Calculated properties

crystal; symmetry; system; method; remark; result
beta-Ga2O3; C2/m; Ca_Ga-v_O complex, on the Ga site with 6 O neighbours at a mean 2.00 Å and the O site with 3 Ga neighbours at a mean 1.87 Å, net spin 1 μB at charge 0 and 0 μB at charge -1, in a metastable form at charge 0; DD-r2SCAN; "one charge is never the lowest (negative U); such values missed their lab check"; "structural relaxation energy of the q = 0 state from the atomic positions of the q = -1 state 1.43 eV; S (q = 0, from the q = -1 geometry) 51; ħω_eff, charge state q = 0, along the 0/-1 configuration coordinate 24 meV; structural relaxation energy of the q = -1 state from the atomic positions of the q = 0 state 1.59 eV; S (q = -1, from the q = 0 geometry) 46; ħω_eff, charge state q = -1, along the 0/-1 configuration coordinate 31 meV"
diamond cubic Si; Fd-3m; Au_Si-Se_Si complex, charge +1, spin 1, about C3v symmetry, nucleus: Si with 4 Si at 2.35 to 2.36 Å, 5.92 Å from the atom with the most spin, mean of 6 alike; DD-PBE0 on HSE06 geometries; the ground state is unsure; N↑ − N↓ in the atom's Voronoi cell 0.035 electrons
vapor-phase abstraction reaction between CuCl and GeH3 that yields a free Cu atom and GeH3Cl; -; -; PBE0-D3(BJ)//ωB97X-D3(BJ); the same calculation in ωB97M-V missed its lab check on transition metals' reaction enthalpies; ΔH_r(T = 298 K) -52.4 kJ/mol
gas-phase reaction TaF5 + CH3SH → Ta(CH3S)F4 + HF; -; -; collision-limit rate theory on r2SCAN-D4//ωB97X-D3(BJ); "the same calculation in ωB97M-V missed its lab check on rates; no saddle was found, and the real rate may be far lower"; "log10 rate constant (upper bound, cm3 molecule-1 s-1, 100 °C, high-P limit) -19.1; log10 rate constant (upper bound, cm3 molecule-1 s-1, 200 °C, high-P limit) -17.1; log10 rate constant (upper bound, cm3 molecule-1 s-1, 300 °C, high-P limit) -15.8; log10 rate constant (upper bound, cm3 molecule-1 s-1, 400 °C, high-P limit) -14.9"
Pca21-phase Hf0.5Zr0.5O2 with lanthanum on 6.25% of its cation sites, 1.56% of its O sites vacant to compensate and a further 3.12% vacant without compensation; -; stress-free, one quasi-random Hf15Zr15La2O61 cell, uniform polarization reversal with oxygen crossing the cation planes, through Pbcm; HSE06 on r2SCAN+rVV10 geometries; -; theoretical bandgap (at the transition state) 1.38 eV
amorphous In-Ga-O with In:Ga = 1:1; -; "O atom (bonded to 3 In; 3.29 Å from the defect) at an O vacancy holding two H (charge +2; as one H on metal and a hydroxyl; the missing O was bonded to 3 In and 1 Ga; nearest metals In at 2.0 Å, In at 2.2 Å, Ga at 2.4 Å, In at 2.8 Å and In at 3.8 Å)"; LAK on r2SCAN geometries; "such values missed their lab check; a learned potential made the glass"; oxygen-17 quadrupolar coupling C_Q 4.61 MHz
a shorted capacitor of wurtzite Ga0.67Sc0.33N (0001) between Zr-ended ZrN(111) electrodes; -; 8 cation planes thick, ordered alloy with zigzag chains of the rarer cation, rock-salt ZrN strained to fit the film, single domain, planes counted from the interface that the polarization points away from; r2SCAN+rVV10; "not checked against measurements; an interface reacted"; "N(E_F) in cation plane 1 0.12 per eV per cation; N(E_F) in cation plane 2 0.037 per eV per cation; N(E_F) in cation plane 3 0.0078 per eV per cation; N(E_F) in cation plane 4 0.0013 per eV per cation; N(E_F) in cation plane 5 0.0014 per eV per cation; N(E_F) in cation plane 6 0.010 per eV per cation"
rutile TiO2; P42/mnm; Al on Ti's site next to Mg on Ti's site, charge 0, spin 1/2, about C1 symmetry, nucleus: O with 1 O at 1.33 Å, 1 Al at 1.94 Å, 1 Mg at 2.29 Å and 1 Ti at 2.63 Å, 1.33 Å from the atom with the most spin; r2SCAN on HSE06 geometries; "a lower, rearranged state exists; in a test radical the isotropic part was over 25% off the all-electron value"; "isotropic hyperfine parameter a for ¹⁷O -57.5 MHz; axial component of the ¹⁷O hyperfine tensor, (A∥ − A_iso)/2 -72.8 MHz"
Rh(111) (clean surface); -; ordered monolayer of the carboxylic acid C12H25NO2 (R-COOH → RCOO* + ½ H2, R = 11-aminoundecyl); r2SCAN+rVV10 on rev-vdW-DF2 geometries; this kind of calculation missed its lab check; surface density that minimises the energy per adsorbed molecule (4.02, 4.6 and 5.36 compared) 4.02 molecules/nm²
amorphous In2O3; -; "In atom (bonded to 6 O; 3.77 Å from the defect) at interstitial H (charge +1; as a hydroxyl; nearest metals In at 2.5 Å, In at 2.6 Å, In at 2.7 Å, In at 2.8 Å and In at 3.0 Å)"; HSE06 on r2SCAN geometries; "such values missed their lab check, which had only other elements; a learned potential made the glass"; C_Q(¹¹⁵In) 145 MHz
Ni(CH2CHCH2)Cp adsorbed on Al/Ni-terminated NiAl(110) precovered with 5.3 CH3 per nm²; -; 0.94 nm² cell; rev-vdW-DF2; this method missed its lab check on clean surfaces; "E_f relative to CpNi(allyl)(g) -0.66 eV; change in adsorption energy relative to the clean surface (positive = weaker binding) -0.06 eV"
reaction of aqueous [Ca(H2O)8]2+ with Br- to form [CaBr(H2O)6]+ and 2 H2O; -; -; ωB97M-V/SMD//B3LYP-D4 with 12 explicit outer waters; "this method missed its lab check; the method's mean absolute error on like measurements is 2.5 log units; a species may have a lower form"; "lg K for complex formation at 25 °C -2.4; standard reaction free energy ΔG° at 25 °C 13.7 kJ/mol"
SiO2(101) (α-cristobalite) with single silanols at 4.9 nm⁻²; -; one impact of a neutral 50 eV Ar atom, incident along the normal, aimed at a point 0.1 Å from the highest Si atom, on a line that passes 0.87 Å from O at the top and 1.68 Å from H 0.1 Å above the top, slab at 0 K; DFT-r2SCAN; "not checked against measurements; a longer run might end differently; one trajectory, not a mean"; residual energy change ΔE (relaxed slab and departed species at rest minus unperturbed slab and free projectile) 6.98 eV
tetragonal molybdenum silicide MoSi2; I4/mmm; one excess Al atom, having taken the site of one Si, which it pushed off; DFT-r2SCAN; -; "Al site moment, m(Al) 0 Bohr magnetons; trace of the relaxation volume tensor 20.9 Å^3; shortest aluminum-silicon distance 2.50 Å; shortest aluminum-molybdenum distance 2.58 Å"
amorphous In-Zn-O with In:Zn = 1:3; -; "12 O atoms (those within 4 Å of the defect) at an O vacancy holding one H (charge -1; as H on metal; the missing O was bonded to 2 In and 2 Zn; nearest metals Zn at 1.9 Å, In at 1.9 Å, Zn at 2.1 Å, In at 2.4 Å and Zn at 2.7 Å)"; DFT-r2SCAN; "not checked against measurements; a learned potential made the glass; it may ionize in a larger cell; metals trap two of the electrons, and in HSE06 such forms are almost never as stable as charge +1; without the cell's charged background, about 0.2 eV higher per unit of positive charge"; initial-state ⟨E_B(defect) − E_B(no defect)⟩ for the O 1s level of the same atoms -0.13 eV
cubic zinc selenide ZnSe; F-43m; in shear on (111) along [11-2], other stresses relaxed; DFT-r2SCAN; -; "ΔV/V_0 at shear strain γ = 1.4% 0.0 %; ΔV/V_0 at shear strain γ = 3.5% 0.0 %; ΔV/V_0 at shear strain γ = 7% -0.1 %; ΔV/V_0 at shear strain γ = 10.5% -0.3 %; ΔV/V_0 at shear strain γ = 14% -0.5 %; ΔV/V_0 at shear strain γ = 17.5% -0.9 %"
tetragonal iridium oxide IrO2; P42/mnm; Li_i migration; RPBE on r2SCAN geometries; not checked against measurements; "E_m along [001] 0.20 eV; migration barrier in all three dimensions 1.91 eV; highest saddle-point energy along the Li diffusion path relative to bulk Li -0.93 eV"
Ru(acac)2(CO)2 adsorbed on Ru(10-15) precovered with 5.9 CO per nm²; -; 1.69 nm² cell, acac: acetylacetonate; rev-vdW-DF2; -; "shortest Ru(adsorbate)–Ru(surface) bond length 2.96 Å; shortest adsorbate-to-substrate O–Ru bond distance 1.99 Å; shortest adsorbate-to-substrate C–Ru bond distance 1.89 Å; length of the longest C-C bond within the adsorbed species 1.50 Å; d_max(Ru-O) within the adsorbate 2.10 Å; d_max(C-O) within the adsorbate 1.36 Å"
m-ZrO2; -; point defect Rh_Zr, charge +2, spin 3/2, about C1 symmetry, nucleus: Rh with 6 O at 1.83 to 2.13 Å, part of the defect and with the most spin; DFT-HSE06; "transition-metal guests' couplings missed their lab check; a lower, rearranged state exists; the orbital term is left out, and may be large"; "¹⁰³Rh principal hyperfine coupling of smallest magnitude 12.4 MHz; intermediate-magnitude principal value of the ¹⁰³Rh hyperfine tensor 32.2 MHz; largest-magnitude principal value of the ¹⁰³Rh hyperfine tensor 34.5 MHz; core-polarisation contribution to A_iso(Rh-103) 8.36 MHz"
the reaction TiO(CH3CH(CH3)O)2* → TiO(CH3CH(CH3)O)* + CH3CH(CH3)O* on N/Ti-terminated TiN(100); -; -; optB88-vdW//rev-vdW-DF2; this method puts whole depositions too far uphill; Δ_rE for separately adsorbed species 1.21 eV
amorphous Ga-Zn-O with Ga:Zn = 1:1; -; "O atom (bonded to 1 Ga and 2 Zn; to 1 Ga and 3 Zn without the defect; 2.36 Å from the defect) at interstitial H (charge +1; as a hydroxyl; nearest metals Ga at 2.4 Å, Zn at 2.6 Å, Ga at 2.7 Å, Zn at 2.9 Å and Ga at 3.1 Å)"; DFT-r2SCAN; "not checked against measurements; a learned potential made the glass; without the cell's charged background, about 0.2 eV higher per unit of positive charge; with the core hole its sign may differ"; "initial-state O 1s binding energy relative to the average for oxygen in the defect-free film -0.21 eV; initial-state ΔBE(O 1s) vs. the same atom without the defect -0.38 eV"
gaseous SiFCl3; -; name: trichlorofluorosilane; binary-encounter-Bethe (BEB) theory on G0W0 levels//ωB97X-D3(BJ); this method missed its lab check; total electron-impact ionization cross section at the peak 12.8 Å²
cubic ordered AlSb0.75As0.25; P-43m; point defect Sn_Sb, an ordered alloy, with the pure elements as reservoirs; rev-vdW-DF2 with HSE06 band edges; not checked against measurements; "E_form (E_F at midgap) 1.07 eV; favoured charge state with the Fermi energy at the middle of the band gap -1 e"
TaI2* → TaI* + I* on Al-terminated Al3Ta(110) with 17.2 Al/nm² preadsorbed; -; 1.4 nm² cell; rev-vdW-DF2; "this method puts whole depositions too far uphill; the surface itself rearranges; an adsorbed state may be short-lived; the products may have a lower form, or attract"; Δ_rE for separately adsorbed species 0.36 eV